First-principles data

With r2SCAN ΔSCF on r2SCAN+rVV10 geometries, we obtain for an N atom (bonded to 2 H and C, and to Ti of the surface) of intact adsorbed BuNH2 on (001)-oriented anatase TiO₂ after surface hydroxylation (4.7 × 10¹⁴ terminal OH groups/cm²) (coverage 0.78 per nm²) (remark: the real surface's full reconstruction is left out; at best metastable, as a reacted form is lower) a N 1s core ionization energy (relative to the vacuum level of the surface with no adsorbate, calibrated using one experimental peak) of 405.31 eV.